{"formula": "NaInSnO4", "sg": "I-4", "xc": "SevenNet-l3i5+D3(BJ) (machine-learned potential)", "incompressibility [GPa]": 40}
{"formula": "SnAgAu2", "sg": "#6", "xc": "MACE-MPA-0 (machine-learned potential)", "remark": "doubtful", "incompressibility [GPa]": 72}
{"formula": "Cs3FCl2", "sg": "#164", "xc": "GGA-PBEsol", "incompressibility [GPa]": 17}
{"formula": "Zr4LiCu", "sg": "Cmmm", "xc": "GGA-PBEsol", "incompressibility [GPa]": 93}